[rSCAN] hexagonal YSc₃B₈ (yttrium scandium boride) (P6/mmm), neutral Cᵢ, 24-atom cell, from the pure elements (remark: doubtful: it includes the strain energy of another functional's geometry): ΔE_f = 2.37 eV
[PET-OMat-S (machine-learned potential)] C1b NiMnSb, neutral Mn_Ni, 24-atom cell, from the pure elements: ΔE_f = 1.25 eV
[r²SCAN] tetragonal Ca1 Li2 O4 Si1 (I-42m), (100) surface, 5.0 Å film: avg. NN distance r_NN = 1.772 Å, slab thickness d between the centres of the outermost atoms = 4.299 Å, closest atom–atom distance = 1.615 Å
[r2SCAN+D3(BJ)] trigonal Ge1 Se4 Sn1 (P-3m1), neutral V_Se (next to 3 Sn), 24-atom cell: mean outward NN displacement Δr around the defect = 0.010 Å, greatest distance moved by any host atom = 0.522 Å
[MACE-MPA-0 (machine-learned potential)] orthorhombic InGa₃Al₂P₆ (indium gallium aluminum phosphide) (Pmm2), Zn_Al, 1 in 4: substitution energy = 0.62 eV
[LDA] monoclinic Sc₂AlIn₃N₆ (scandium aluminum indium nitride) (C2/m), (010) surface, 14.3 Å film: avg. NN distance r_NN = 2.122 Å, slab thickness d between the centres of the outermost atoms = 12.64 Å, closest atom–atom distance = 1.974 Å
[LDA] trigonal C3 Ge1 Si2 (P3m1), neutral V_Ge, 24-atom cell (remark: doubtful: the moment doesn't fit the electron count, so bands are partly filled on this k-mesh): net spin magnetisation per cell = 0.823 μB, highest spin magnetic moment among all atomic sites = 0.179 μB
[LDA] trigonal C2 Si1 Zr1 (P3m1), B_C (site 2 of 6), 1 in 24 (remark: doubtful: the moment doesn't fit the electron count, so bands are partly filled on this k-mesh): net spin magnetisation per cell = 0.751 μB, highest spin magnetic moment among all atomic sites = 0.243 μB
[HSE06] Li4NF (I41/a), (001) surface, 9.8 Å film: CBM depth below vacuum = 1.38 eV
[GGA-PBEsol] tetragonal TlAlF₄ (thallium aluminum fluoride) (I4/mcm), S_F (1-fold site), 1 in 16 (remark: doubtful): net spin magnetisation per cell = 1 μB
[GGA-PBEsol] orthorhombic Fe-Co-Pd-Ni compound Fe₃CoPdNi (Amm2), (010) surface, 7.4 Å film: DOS within ~0.2 eV of E_F = 1.093 states/eV per atom, degree of spin polarisation around E_F = -70.87 %, highest spin magnetic moment among all atomic sites = 2.995 μB
[PBE+D4] CaCl2-type CaBr₂, I_Br, 1 in 16: computed largest gap near E_F = 4.125 eV, computed energy of the lowest unoccupied state relative to the highest occupied state = 4.125 eV
[GGA-PBEsol] orthorhombic FeNiB (iron nickel boride) (Fmmm), (110) surface, 7.1 Å film: avg. NN distance r_NN = 2.029 Å, slab thickness d between the centres of the outermost atoms = 6.396 Å, closest atom–atom distance = 1.927 Å
[r2SCAN+rVV10] CoRu (P4/mmm): DOS within ~0.2 eV of E_F = 1.160 states/eV per atom, mean carrier speed at the Fermi energy = 4.407 10⁵ m/s, degree of spin polarisation around E_F = -20.61 %
[GFN1-xTB (tight binding)] monoclinic As3 B12 Bi1 P6 Sb2 (Pm): atomic volume = 13.5 Å³ per atom
[GGA-PBE] MgPtO2 (R-3m), neutral Pt vacancy, 28-atom cell: DOS within ~0.4 eV of E_F = 0.812 states/eV per atom